| formula | case | theory | remark | ΔE relative to on-surface F [eV] |
|---|---|---|---|---|
| F absorbed interstitially just under the Al-terminated NiAl(100) surface | 10.6 F/nm² adlayer (7 per cell), weakest-bound atom placed in its most stable position 2.15 to 4.3 Å beneath the surface, all others adsorbed | BEEF-vdW on rescaled rev-vdW-DF2 geometries | the same calculation in rev-vdW-DF2 missed its lab check on pure metals; reference state: metastable, as a structure with a displaced host atom lies lower | 4.36 |
| subsurface F interstitial in Al-terminated γ-TiAl(110) | indices of the four-atom cell, the most weakly bound atom of an adsorbed layer of 4.4 F atoms/nm² (3 per cell), with the others left on the surface, most stable site up to 2.15 Å deep | BEEF-vdW on rescaled rev-vdW-DF2 geometries | the same calculation in rev-vdW-DF2 missed its lab check on pure metals | 2.60 |
| subsurface F_i in Rh(100) | 6 F adatoms per cell (10.4 nm⁻²), the most weakly bound one moved to its preferred subsurface site no deeper than 2.15 Å while the rest remain adsorbed | rev-vdW-DF2 | this method missed its lab check on pure metals; metastable, as a structure with another adatom moved lies lower | 2.67 |
| F absorbed interstitially just under the Sc-terminated ScSi(010) surface | axes c < a < b, the most weakly bound atom of an adsorbed layer of 10.3 F atoms/nm² (6 per cell), with the others left on the surface, most stable site up to 2.15 Å deep | BEEF-vdW on rescaled rev-vdW-DF2 geometries | the same calculation in rev-vdW-DF2 missed its lab check on pure metals; metastable, as a structure with another adatom moved lies lower | 1.00 |